First-principles data

crystal & symmetry & method & magnetic moment [μB per atom] \\
\hline
BaAgSF & P4/nmm & r2SCAN+rVV10 & 0.0 \\